Computed values

When tetragonal Y$_{2}$MgAl [P4/mmm] (in the Y$_{2}$ZnAl lattice) is calculated with PBEsol, the ab-plane ρ × λ is 21.31 10⁻¹⁶ Ω m² and the product of resistivity and electron mean free path along the c direction is 17.76 10⁻¹⁶ Ω m². When rhombohedral Zr$_{2}$GaC [R3m] is calculated with r2SCAN, the ab-plane ρ × λ is 14.21 10⁻¹⁶ Ω m² and the product of resistivity and electron mean free path along the c direction is 73.26 10⁻¹⁶ Ω m². When NiAs-type ScTe [P63/mmc] is calculated with PBEsol, the ab-plane ρ × λ is 21.96 10⁻¹⁶ Ω m² and the product of resistivity and electron mean free path along the c direction is 12.48 10⁻¹⁶ Ω m². We ran PBEsol on trigonal Ru$_{3}$Si$_{2}$ [P$\bar{3}$m1] and found that its ab-plane ρ × λ is 5.614 10⁻¹⁶ Ω m², its product of resistivity and electron mean free path along the c direction is 7.253 10⁻¹⁶ Ω m², its Hill-averaged Poisson ratio is 0.363, its polycrystalline P-wave velocity is 6.152 km/s, its shear sound speed (polycrystalline) is 2.853 km/s and its Debye temperature derived from elastic moduli is 399.5 K. When B11 TiAu [P4/nmm] is calculated with r2SCAN, the ab-plane ρ × λ is 11.25 10⁻¹⁶ Ω m² and the product of resistivity and electron mean free path along the c direction is 27.22 10⁻¹⁶ Ω m². We ran r2SCAN on ScZrNi2 [P4/mmm] (on the lattice of ScZrRu2) and found that its ab-plane ρ × λ is 8.111 10⁻¹⁶ Ω m² and its product of resistivity and electron mean free path along the c direction is 8.862 10⁻¹⁶ Ω m². We ran r2SCAN on hexagonal LaPdTe [P$\bar{6}$m2] and found that its ab-plane ρ × λ is 25.15 10⁻¹⁶ Ω m² and its product of resistivity and electron mean free path along the c direction is 9.804 10⁻¹⁶ Ω m². We ran PBEsol on CaAlSi [I41md] and found that its ab-plane ρ × λ is 18.07 10⁻¹⁶ Ω m², its product of resistivity and electron mean free path along the c direction is 20.11 10⁻¹⁶ Ω m², its Hill-averaged Poisson ratio is 0.221, its polycrystalline P-wave velocity is 7.077 km/s, its shear sound speed (polycrystalline) is 4.237 km/s and its Debye temperature derived from elastic moduli is 501.9 K. When rhombohedral AgGaTe$_{2}$ [R$\bar{3}$m] (in the InGaTe$_{2}$ lattice) is calculated with PBEsol, the ab-plane ρ × λ is 11.41 10⁻¹⁶ Ω m² and the product of resistivity and electron mean free path along the c direction is 12.88 10⁻¹⁶ Ω m². When rhombohedral BaIrNiZn [R3m] is calculated with r2SCAN, the ab-plane ρ × λ is 13.91 10⁻¹⁶ Ω m² and the product of resistivity and electron mean free path along the c direction is 54.06 10⁻¹⁶ Ω m². We ran r2SCAN on tetragonal PtAg$_{2}$ [I4/mmm] and found that its ab-plane ρ × λ is 7.894 10⁻¹⁶ Ω m² and its product of resistivity and electron mean free path along the c direction is 13.33 10⁻¹⁶ Ω m². When hexagonal PtPd [P6$_{3}$/mmc] is calculated with r2SCAN, the ab-plane ρ × λ is 4.398 10⁻¹⁶ Ω m² and the product of resistivity and electron mean free path along the c direction is 7.079 10⁻¹⁶ Ω m².